DFT results

formula  space group  case  method  remark  result
hafnon (hafnium silicate)  -  P–Si complex (P_Si–Si_Hf), charge-state-specific ground-state geometry  HSE06  the supercell may bias an open shell's anisotropy; not checked against measurements  slope of the formation energy with tensile biaxial strain in the (001) plane (charge 0) 37 meV/%; slope of the formation energy with tensile strain under uniaxial stress along [100] (charge 0, minimum over orientations) -29 meV/%; slope of the formation energy with tensile strain under uniaxial stress along [100] (charge 0, maximum over orientations) 64 meV/%
beta-gallium oxide  #12  Ca–Cl complex (Ca_Ga–Cl_O), charge-state-specific ground-state geometry  HSE06  the supercell may bias an open shell's anisotropy; not checked against measurements  slope of the formation energy with tensile biaxial strain in the (001) plane (charge +1, Fermi level at the valence band top) -317 meV/%; slope of the formation energy with tensile strain under uniaxial stress along [100] (charge +1, Fermi level at the valence band top) -64 meV/%
monoclinic zirconia  -  Ga–N complex (Ga_Zr–N_O), charge-state-specific ground-state geometry  r2SCAN  the supercell may bias an open shell's anisotropy; not checked against measurements  slope of the formation energy with tensile biaxial strain in the (001) plane (charge +3, Fermi level at the valence band top) -70 meV/%; slope of the formation energy with tensile strain under uniaxial stress along [100] (charge +3, Fermi level at the valence band top) 4 meV/%
baddeleyite-type hafnium oxide  -  Lu–Sn complex (Lu_Hf–Sn_Hf), charge-state-specific ground-state geometry  r2SCAN  the supercell may bias an open shell's anisotropy; not checked against measurements  slope of the formation energy with tensile biaxial strain in the (001) plane (charge 0) -62 meV/%; slope of the formation energy with tensile strain under uniaxial stress along [100] (charge 0) -19 meV/%
HfZrO4  Pc  Sc on Hf's site next to W on Hf's site, an ordered alloy, in its lowest form at each charge  r2SCAN  the supercell may bias an open shell's anisotropy; not checked against measurements  slope of the formation energy with tensile biaxial strain in the (001) plane (charge 0) 69 meV/%; slope of the formation energy with tensile strain under uniaxial stress along [100] (charge 0) 21 meV/%
hexagonal lanthanum oxide  -  Y–Y complex (Y_La–Y_La), charge-state-specific ground-state geometry  DD-r2SCAN  the supercell may bias an open shell's anisotropy; not checked against measurements  slope of the formation energy with tensile biaxial strain in the (001) plane (charge -1, Fermi level at the valence band top) 67 meV/%; slope of the formation energy with tensile strain under uniaxial stress along [100] (charge -1, Fermi level at the valence band top, minimum over orientations) 6 meV/%; slope of the formation energy with tensile strain under uniaxial stress along [100] (charge -1, Fermi level at the valence band top, maximum over orientations) 22 meV/%
theta-alumina  -  Mg–Mg complex (Mg_Al–Mg_Al), charge-state-specific ground-state geometry  HSE06  the pair may not be bound; the supercell may bias an open shell's anisotropy; not checked against measurements  slope of the formation energy with tensile biaxial strain in the (001) plane (charge -1, Fermi level at the valence band top) -253 meV/%; slope of the formation energy with tensile strain under uniaxial stress along [100] (charge -1, Fermi level at the valence band top) -50 meV/%
rhombohedral LaAlO3  R-3c  Ni on Al's site, in its lowest form at each charge  r2SCAN  rough, as the host's stress is far from linear; the supercell may bias an open shell's anisotropy; not checked against measurements  slope of the formation energy with tensile biaxial strain in the (001) plane (charge -1, Fermi level at the valence band top) -150 meV/%; slope of the formation energy with tensile strain under uniaxial stress along [100] (charge -1, Fermi level at the valence band top) -34 meV/%
rutile SnO2  P42/mnm  In on Sn's site next to N on O's site, in its lowest form at each charge  HSE06  the pair may not be bound; the supercell may bias an open shell's anisotropy; not checked against measurements  slope of the formation energy with tensile biaxial strain in the (001) plane (charge -1, Fermi level at the valence band top) -118 meV/%; slope of the formation energy with tensile strain under uniaxial stress along [100] (charge -1, Fermi level at the valence band top) -25 meV/%
MgO  Fm-3m  Ga on Mg's site next to Ti on Mg's site, in its lowest form at each charge  HSE06  the supercell may bias an open shell's anisotropy; not checked against measurements  slope of the formation energy with tensile biaxial strain in the (001) plane (charge -1, Fermi level at the valence band top, minimum over orientations) -244 meV/%; slope of the formation energy with tensile biaxial strain in the (001) plane (charge -1, Fermi level at the valence band top, maximum over orientations) -210 meV/%; slope of the formation energy with tensile strain under uniaxial stress along [110] (charge -1, Fermi level at the valence band top, minimum over orientations) -145 meV/%; slope of the formation energy with tensile strain under uniaxial stress along [110] (charge -1, Fermi level at the valence band top, maximum over orientations) -55 meV/%
quartz (silica)  #154  C–Mg complex (C_O–Mg_Si), charge-state-specific ground-state geometry  DD-r2SCAN  the spin is unsure; the supercell may bias an open shell's anisotropy; not checked against measurements  slope of the formation energy with tensile biaxial strain in the (001) plane (charge 0) 78 meV/%; slope of the formation energy with tensile strain under uniaxial stress along [100] (charge 0, minimum over orientations) -78 meV/%; slope of the formation energy with tensile strain under uniaxial stress along [100] (charge 0, maximum over orientations) 130 meV/%